Simulation summary

According to DFT-PBEsol, the (110) surface of TiW [Cmme] (5.1 Å film) has a surface energy of 2.9 J/m2.